DFT results

Boltzmann equation in the hybrid HSE06 predicts that Cu2CdSnTe2S2 (space group C2) (temperature: 300) has a mean phonon thermal conductivity at 300 K from Boltzmann transport with the HSE06 hybrid functional of 3.99 W/m-K, a phonon thermal conductivity κ_ph at 300 K in the direction of poorest heat conduction, calculated with HSE06 of 3.69 W/m-K, a κ_L anisotropy (max/min) at 300 K from the HSE06 phonon BTE of 1.13, a HSE06 mean relative line width of the phonon modes at 300 K from the Peierls-Boltzmann equation of 2.53 % and an off-diagonal fraction κ_OD/κ_L at 300 K from phonon Boltzmann transport at the HSE06 level of 1.93 %.

anisotropic Eliashberg theory in r2SCAN predicts that tetragonal Ag1 Hf4 Pd1 (space group P4/mmm, tetragonal) has a T_c (anisotropic Eliashberg, r2SCAN) of 2.2 K.

r2SCAN, static, by perturbation theory predicts that monoclinic B1 Ba1 K1 O8 P2 (space group Cc, monoclinic) has a static SHG coefficient d for parallel polarizations in the optimal direction of 1.009 pm/V and a powder d_eff in the static limit of 0.57 pm/V.

r²SCAN gives MgGeP2 (space group I-42d) a cell volume per atom of 22.0 Å³ per atom.

r²SCAN gives monoclinic S1 Sc2 Se2 (space group C2/m, monoclinic) an elastic shear modulus of 38 GPa and a Young's modulus E of 94 GPa.

HSE predicts that Y3AlO6 (space group Cmc21) has a computed VBM–CBM gap of 6.08 eV.

r2SCAN+rVV10 gives orthorhombic Ag1 Se4 Sn3 (space group Cmmm, orthorhombic) a magnetic moment per atom of 0.00 μB/atom.

DD-r2SCANH with spin-orbit coupling predicts that tetragonal La2 O2 Te1 (space group I4/mmm, tetragonal) has a computed VBM–CBM gap of 3.08 eV.

GGA-PBEsol predicts that Heusler Ni2TaAl has a ΔE_f of -0.47 eV per atom.

r²SCAN predicts that CuCd2GaS4 (space group I-42m) has a ΔE_f of -0.73 eV per atom.

HSE06, of the electrons alone, at long wavelengths predicts that MgZnO2 (space group Pmc21) has a linear birefringence of 0.024 and a n of 1.781.

r2SCAN+rVV10 gives rhombohedral Ir3 Te8 (space group R-3, rhombohedral) an elastic shear modulus of 59 GPa and a Young's modulus E of 142 GPa.